Calculated properties

- monoclinic Cu2In2SeS3 (space group C2, no. 5), Ni replacing Cu (Ni_{Cu}), 1 in 8: DFT (PBEsol) net spin magnetization integrated over the cell 1.078 μ_B, largest on-site spin moment 0.622 μ_B
- trigonal GeSi4C4Sn (space group P3m1, no. 156), neutral vacant C site (Va_{C}) (site 3 of 4), 30-atom cell: GFN1-xTB (tight binding) DOS near EF (about ±0.4 eV) 0.180 states/eV per atom
- trigonal Zn3SSeTe (space group P3m1, no. 156), Sb replacing Se (Sb_{Se}), 1 in 4: PBE0 (remark: doubtful) net spin magnetization integrated over the cell 0.000 μ_B, largest on-site spin moment 0.000 μ_B
- monoclinic Mn2Fe3 (space group C2/m, no. 12): DFT (PBEsol) magnetic moment 1.60 Bohr magnetons per atom
- monoclinic ordered Na0.5Li0.5S (space group C2/m, no. 12): DFT-LDA me* 0.52 m_e
- monoclinic InAlS2O (space group C2, no. 5): r2SCAN+D3(BJ) formation energy from the elements -1.41 eV per atom
- rhombohedral YTaC2(11-20) surface (space group R-3m, no. 166), 6.5 Å film: DFT-LDA average nearest-neighbor distance ⟨dNN⟩ 2.127 Å, film thickness t from the outermost nuclear positions 5.108 Å, shortest interatomic contact 2.023 Å
- trigonal BeZnS2 (space group P3m1, no. 156), Cl replacing S (Cl_{S}) (next to 3 Be and 1 Zn), under -3% of biaxial strain in the (0001) plane, 1 in 18: WC calculated widest DOS gap near the Fermi level EF 2.491 eV, calculated ε(lowest unoccupied) − ε(highest occupied) 0.000 eV